PBEsol gives C5 Ta2 V3 in P-6m2, #187 a crystal density of 9.555 g cm⁻³, an average nearest-neighbor distance of 2.138 Å, a cell parameter a of 2.912 Å, a c-axis lattice parameter of 13.60 Å and a mean bond length between the V site and its 6 nearest neighbours of 2.117 Å.
LDA predicts that Se in P3₁21, #152 has a calculated band-gap energy of 0.4 eV. As measured, it has a band gap of 1.74 eV.
r2SCAN gives AgCu2Sn in Pm (+3.6% uniaxial strain along [001]) a DOS near EF (about ±0.2 eV) of 0.223 states/eV per atom and a σ (uniaxial, tension positive) of 1.832 GPa.
PBEsol predicts that ordered Sn₀.₅GeSi₁.₅N₄ in Pm, #6 has a cell parameter a of 7.891 Å, a lattice constant b of 3.048 Å, a c-axis lattice parameter of 7.984 Å, a crystal density of 4.562 g cm⁻³, an average nearest-neighbor distance of 1.787 Å and an angle between the a and c axes of the conventional cell of 119.3 °.
TPSS predicts that Ge1 Sc2 Te4 in Cccm, #66 (remark: doubtful: it includes the strain energy of another functional's geometry) has a total energy with respect to the I-4m2-ordered phase of 12.33 meV/atom.
PET-MAD-S 1.6 (machine-learned potential) gives cubic Laves phase NbCo₂ (biaxially strained by -2.25% in the (110) plane) an energy relative to the unstrained structure of 16.16 meV/atom and an avg. in-plane stress (+ = tension) of -9.660 GPa.
LDA gives Mg1 S2 Sn1 in P4/nmm, #129 (2 GPa) a volume per atom of 22 Å3/atom.
r2SCAN gives C1 N4 Ti4 V1 in Immm, #71 a formation energy per atom of -1.7 eV per atom.
PBEsol predicts that ordered Ga₀.₅Al₀.₅Sb in P-4m2, #115 has a second-order elastic constant C13 of 39.05 GPa, a second-order elastic constant C33 of 80.43 GPa, a second-order elastic constant C44 of 37.82 GPa, a Poisson's ratio (Voigt–Reuss–Hill average) of 0.262, a calculated Vickers hardness (empirical relation) of 4.529 GPa and a longitudinal wave velocity of the polycrystalline aggregate of 4.368 km/s. In the lab, Ga0.5Al0.5Sb (alloy, F-43m) shows a Knoop hardness of 335 kgf/mm² (polycrystal).
PBEsol predicts that Mn3 Pt2 W3 in P-6m2, #187 (biaxially strained by +1.5% in the (11-20) plane) has a cell parameter a of 5.514 Å, a c-axis lattice parameter of 4.300 Å, a crystal density of 16.46 g cm⁻³, an average nearest-neighbor distance of 2.580 Å, a minimum first-shell distance around Mn of 2.477 Å and a maximum distance from Mn to its first-shell neighbors of 3.012 Å.
PBEsol gives O6 Si2 Sn1 in C2, #5 (biaxially strained by -1.5% in the (001) plane) a CBM effective mass of 0.55 mₑ.
GFN1-xTB (tight binding) predicts that Ge3Si5 in Cmm2 (at 6 GPa) has a lowest optical-branch frequency at the BZ center (negative for an imaginary mode) of 49.87 cm^-1.
PBEsol gives ordered MgS₀.₇₅Te₀.₂₅ in P3m1, #156 a θD from elastic constants of 276.1 K.
PBE0@PBE gives Al1 Ge1 K1 O4 in P31c, #159 a calculated band-gap energy of 6.5 eV.
PET-OMAD-S+D3(BJ) (machine-learned potential) gives Pt1 Se4 Zr1 in P2/m, #10 (remark: without LO-TO splitting) a maximum zone-center phonon frequency (no LO-TO splitting) of 261 cm^-1.
PET-MAD-S 1.6 (machine-learned potential) predicts that Ag1 Al1 Cu2 in P3m1, #156 has a second-order elastic constant C44 of 28.91 GPa.